When a neutral Ta vacancy (11-fold site) in Ta5Al3 [Fmmm] (32-atom cell) is calculated with GGA-PBEsol, the density of states within about 0.4 eV of the Fermi level is 0.564 states/eV per atom. When Ga-site In (In_{Ga}) (4-fold site) in SrFeGa4 [Pmma, #51] (substituted fraction x = 1/16) is calculated with HSE, the density of states within about 0.4 eV of the Fermi level is 0.316 states/eV per atom, the spin polarisation near the Fermi level is -14.94 %, the net spin moment of the cell is 8.825 μB and the largest spin moment on one atom is 2.831 μB. We ran r2SCAN+rVV10 on Pt-site Ni (Ni_{Pt}) (site 1 of 3) in Pt5Al [Cmmm, #65] (substituted fraction x = 1/30) and found that its density of states within about 0.4 eV of the Fermi level is 0.654 states/eV per atom, its spin polarisation near the Fermi level is -4.73 %, its net spin moment of the cell is 2.075 μB and its largest spin moment on one atom is 0.947 μB. When 9R-barium ruthenium trioxide is calculated with r²SCAN, the density of states within about 0.4 eV of the Fermi level is 0.590 states/eV per atom. We ran r2SCAN+SOC on Zn substituting for Al (15-fold site) in Nb3CrAl2C2 [P3m1] (1 in 8) and found that its density of states within about 0.4 eV of the Fermi level is 0.436 states/eV per atom. We ran GGA-PBEsol on Mo-site Au (Au_{Mo}) in TaMoN [P4/nmm, #129] (substituted fraction x = 1/8) and found that its density of states within about 0.4 eV of the Fermi level is 0.373 states/eV per atom. When a neutral vacant Sn site (Va_{Sn}) (site 2 of 3) in Ba2Pd3AuSn4 [P-4m2, #115] (30-site supercell) is calculated with GGA-PBEsol, the density of states within about 0.4 eV of the Fermi level is 0.565 states/eV per atom. We ran r²SCAN on a neutral Mg-on-In antisite (Mg_{In}) (site 4 of 4) in SrMg2In9 [P4/mmm, #123] (24-site supercell) and found that its density of states within about 0.4 eV of the Fermi level is 0.400 states/eV per atom.